We ran LAK on r2SCAN geometries on an O atom (bonded to 3 In and 1 Ga; to 2 In and 1 Ga without the defect; 2.71 Å from the defect) at interstitial H (charge -1; as a hydroxyl; nearest metals Ga at 2.5 Å, Ga at 2.6 Å, In at 2.7 Å, In at 2.7 Å and In at 2.8 Å) in amorphous In-Ga-Zn-O (In:Ga:Zn = 2:1:1) (remark: such values missed their lab check; a learned potential made the glass; metals trap two of the electrons, and in HSE06 such forms are almost never as stable as charge +1; includes a lasting rearrangement of the glass) and found that its NQCC C_Q for ¹⁷O is -2.19 MHz.

When an O atom (bonded to 3 In; 3.20 Å from the defect) at an O vacancy (charge +2; the missing O was bonded to 2 In and 1 Ga; nearest metals In at 2.3 Å, Ga at 2.9 Å, In at 3.0 Å, Ga at 3.7 Å and Ga at 3.8 Å) in amorphous InGaZnO4 is calculated with LAK on r2SCAN geometries (remark: such values missed their lab check; a learned potential made the glass; the sign means little, as η is near 1), the NQCC C_Q for ¹⁷O is -3.93 MHz.

When an O atom (bonded to 1 Ga and 2 Zn; 2.71 Å from the defect) at interstitial H (charge +1; as a hydroxyl; nearest metals Zn at 2.2 Å, Zn at 2.4 Å, Ga at 2.4 Å, Zn at 2.5 Å and Zn at 2.5 Å) in amorphous In-Ga-Zn oxide (In:Ga:Zn = 1:3:2) is calculated with HSE06 on r2SCAN geometries (remark: such values missed their lab check; a learned potential made the glass), the NQCC C_Q for ¹⁷O is 4.33 MHz.

When an O atom (of a hydroxyl; neighbours Zn at 2.04 Å (which has 4 O), In at 2.15 Å (6 O), In at 2.18 Å (6 O); H at 1.023 Å; 1.02 Å from the defect) at interstitial H (charge -1; as a hydroxyl; nearest metals In at 2.4 Å, Zn at 2.6 Å, In at 2.8 Å, In at 2.8 Å and In at 3.1 Å) in amorphous In-Ga-Zn-O (In:Ga:Zn = 4:1:1) is calculated with r2SCAN (remark: such values missed their lab check; a learned potential made the glass; metals trap two of the electrons, and in HSE06 such forms are almost never as stable as charge +1; includes a lasting rearrangement of the glass), the NQCC C_Q for ¹⁷O is -3.66 MHz and the η (EFG) is 0.49.

When an O atom (of a hydroxyl; neighbours Ga at 1.88 Å (which has 4 O), Ga at 2.08 Å (5 O); H at 0.977 Å; 0.98 Å from the defect) at interstitial H (charge +1; as a hydroxyl; nearest metals Ga at 2.4 Å, Ga at 2.5 Å, Ga at 2.5 Å, Ga at 2.7 Å and Ga at 2.8 Å) in non-crystalline Ga₂O₃ is calculated with HSE06 on r2SCAN geometries (remark: such values missed their lab check; a learned potential made the glass), the NQCC C_Q for ¹⁷O is 6.42 MHz and the η (EFG) is 0.61.

When an O atom (bonded to 2 Ga and 1 Zn; 3.34 Å from the defect) at an O vacancy (charge 0; the missing O was bonded to 2 Ga and 1 Zn; nearest metals Ga at 1.5 Å, Ga at 1.7 Å, Zn at 2.2 Å, Ga at 3.2 Å and Ga at 3.3 Å) in amorphous Ga-Zn oxide (Ga:Zn = 2:1) is calculated with LAK on r2SCAN geometries (remark: such values missed their lab check; a learned potential made the glass; the sign means little, as η is near 1), the NQCC C_Q for ¹⁷O is -3.31 MHz.

We ran HSE06 on r2SCAN geometries on an O atom (bonded to 2 In and 2 Zn; 3.00 Å from the defect) at interstitial H (charge -1; as H on metal; nearest metals In at 1.7 Å, In at 2.1 Å, Zn at 2.9 Å, Ga at 3.0 Å and In at 3.1 Å) in amorphous In-Ga-Zn-O (In:Ga:Zn = 4:2:3) (remark: such values missed their lab check; a learned potential made the glass; usually not the lowest form at this charge) and found that its NQCC C_Q for ¹⁷O is 2.36 MHz.

When an O atom (bonded to 4 In; 3.80 Å from the defect) (the higher in coupling of 2 such) at interstitial H (charge -1; as a hydroxyl; nearest metals In at 2.9 Å, In at 2.9 Å, In at 2.9 Å, In at 3.0 Å and In at 3.0 Å) in non-crystalline In₂O₃ is calculated with LAK on r2SCAN geometries (remark: such values missed their lab check; a learned potential made the glass; it may ionize in a larger cell; metals trap two of the electrons, and in HSE06 such forms are almost never as stable as charge +1; includes a lasting rearrangement of the glass), the NQCC C_Q for ¹⁷O is 1.02 MHz.